PBEsol (partly with r2SCAN force constants) + T-matrix and Boltzmann transport predicts that a Sr_Si center in zinc-blende CSi (charge +2, 2 unpaired electrons, no free-carrier scattering, 1e20 defects/cm³) (remark: the same calculation in r2SCAN missed its lab check on dopants that give free carriers; the defect's scattering is probably a little low; leaves out scattering by the defect's spin or reorientation; may not be converged in the phonon mesh; from a small supercell, whose images affect the defect strongly) has a lattice contribution to the thermal conductivity at 200 K of 138 W/mK, a lattice contribution to the thermal conductivity at 400 K of 106 W/mK and a lattice contribution to the thermal conductivity at 600 K of 84.3 W/mK.